We ran DFT-PBEsol on B19 VPt (Pmma) (+1.6% uniaxial strain along [010]) and found that its lowest zone-center optical phonon frequency (negative if imaginary) is 92.94 cm^-1.
We ran TPSS on LiScPtSn (F-43m) ((001)-plane biaxial strain: +3%) and found that its strain energy per atom is 12.60 meV/atom and its avg. in-plane stress (+ = tension) is 4.038 GPa.
When Ga5PAs2Sb2 (Imm2) (fixed In5PAs2Sb2 cell) is calculated with DFT-r2SCAN (remark: without LO-TO splitting), the highest phonon wavenumber at q = 0 (without LO–TO splitting) is 255 cm^-1.
We ran PET-MAD-S 1.6+D3(BJ) (machine-learned potential) on Cs2PdH3Cl (Amm2) (remark: doubtful: it relaxed to a cell whose proportions differ from the given one's by over 8%) and found that its E_f is -0.72 eV per atom.
When KAgTe (P-6m2) is calculated with vdW-DF3-opt2, the calculated lowest direct band-gap energy E_dir is 0.440 eV.
We ran DFT-PBEsol on Y2Au3Zn (R-3m) and found that its elastic stiffness constant C33 is 181.2 GPa, its elastic stiffness constant C44 is 32.93 GPa, its intraband plasma frequency ωp (isotropic average) is 4.645 eV, its free-carrier plasma energy in the ab plane is 4.461 eV, its unscreened plasma frequency along c is 4.991 eV and its product of resistivity and electron mean free path, averaged over directions is 11.49 10⁻¹⁶ Ω m².
When Au2MgZn (P4/mmm) is calculated with DFT-HSE06, the volume per atom is 16.7 A^3/atom.
We ran DFT-r2SCAN on Sc2GaAl2N5 (R3m) and found that its lowest zone-center optical phonon frequency (negative if imaginary) is 114.4 cm^-1 and its lattice thermal conductivity perpendicular to the c axis at 300 K is 10.86 W/(m·K).
We ran BEEF-vdW on Pb4SSe2Te (P2/m) (remark: doubtful) and found that its reciprocal of the direction-averaged inverse hole effective mass is 0.144 m0.
We ran optB88-vdW on Nb2S5 (P21/m) (remark: doubtful: it includes the strain energy of another functional's geometry) and found that its E_f is -0.88 eV per atom.
We ran EAM (force field) on WAg2 (Immm) (remark: without LO-TO splitting) and found that its highest phonon wavenumber at q = 0 (without LO–TO splitting) is 156 cm^-1.
We ran DFT-r2SCAN on TaNbCSe2 (C2/m) and found that its density of states within about 0.2 eV of the Fermi energy is 0.179 states/eV per atom.
We ran DFT-PBEsol on RbBaP (P63/mmc) and found that its K0 is 30 GPa.
We ran DFT-HSE06 on Ge3Si (R3m) ((0001) in-plane biaxial strain of +2%, no out-of-plane cell relaxation) and found that its calculated lowest direct band-gap energy E_dir is 0.691 eV, its strain energy per atom is 10.74 meV/atom and its avg. in-plane stress (+ = tension) is 3.851 GPa.
We ran rSCAN on TiCuZnCd (Pmmm) (remark: doubtful) and found that its average Fermi velocity is 3.449 10⁵ m/s.
We ran DFT-PBEsol on Cd2HgZnTe4 (R3m) and found that its volume per atom is 32.6 A^3/atom.